Task: estimate the r2SCAN+rVV10 result for rock-salt lithium fluoride (100) covered by fcc silver(100) (remark: this method failed a lab check: work of separation).
Answer: work of separation 0.470 J/m²

Q: What does r2SCAN+rVV10 give for titanium dioxide (101) [P42/mnm] covered by hexagonal ruthenium(0001) (remark: this method failed a lab check: work of separation)?
A: The work of separation is 1.89 J/m².

Q: What does r2SCAN+rVV10 give for Fm-3m Al(110) on F-43m CuI(110) (remark: this method failed a lab check: work of separation)?
A: The work of separation is 0.835 J/m².

Q: What does r2SCAN+rVV10 give for cubic beryllium sulfide (110) covered by hexagonal Ba4Ta2O9(10-10)?
A: The work of separation is 0.155 J/m², the shortest distance across is 3.07 Å and the interface dipole is -0.150 eV.

Q: What does r2SCAN+rVV10 give for cubic hafnium nitride (100) covered by α2-Ti3Al(10-10)?
A: The work of separation is 3.18 J/m², the shortest distance across is 2.18 Å and the contact potential is 1.52 eV.

Q: What does r2SCAN+rVV10 give for cubic potassium manganese fluoride (111) covered by antifluorite potassium telluride (111), lattice match 2?
A: The work of separation is 1.01 J/m², the shortest distance across is 2.65 Å and the interface dipole is -0.809 eV.

Task: estimate the r2SCAN+rVV10 result for rhombohedral LiRhO2(10-14) covered by cubic sodium bromide (100).
Answer: work of separation 0.560 J/m², shortest distance across 2.72 Å and interface dipole -0.428 eV

Q: What does r2SCAN+rVV10 give for P-6m2 WC(10-10) on Fm-3m PaAs(100)?
A: The work of separation is 3.26 J/m², the shortest distance across is 2.54 Å and the contact potential is 2.14 eV.

Q: What does r2SCAN+rVV10 give for Fm-3m Pt(110) on P2/c LuTaO4(010) (remark: this method failed a lab check: work of separation)?
A: The work of separation is 1.00 J/m².

Q: What does r2SCAN+rVV10 give for hexagonal Ta2AlC(0001) covered by fcc aluminum(111)?
A: The work of separation is 4.00 J/m², the shortest distance across is 2.63 Å and the contact potential is -1.03 eV.

Q: What does r2SCAN+rVV10 give for F-43m GaN(100) on F-43m SiC(100), fit 2?
A: The work of separation is 9.53 J/m², the shortest distance across is 1.83 Å and the interface dipole is 0.661 eV.

Q: What does r2SCAN+rVV10 give for tetragonal Zr3Te(110) covered by fcc silver(110)?
A: The work of separation is 3.07 J/m², the shortest distance across is 2.78 Å and the contact potential is 0.617 eV.

Q: What does r2SCAN+rVV10 give for Fm-3m MgO(100) on Pbam Bi2Al4O9(010)?
A: The work of separation is 0.287 J/m², the shortest distance across is 2.18 Å and the interface dipole is 0.437 eV.

Q: What does r2SCAN+rVV10 give for triclinic In4Sn3O12(001) covered by cubic nickel monoaluminide (110) (remark: this method failed a lab check: work of separation)?
A: The work of separation is 2.11 J/m².

Q: What does r2SCAN+rVV10 give for cubic gallium phosphide (110) covered by fcc aluminum(110) (remark: this method failed a lab check: work of separation)?
A: The work of separation is 1.24 J/m².

Q: What does r2SCAN+rVV10 give for tetragonal lanthanum copper oxysulfide (001) covered by Cu3Au-type PaIr3(100) (remark: this method failed a lab check: work of separation)?
A: The work of separation is 3.73 J/m².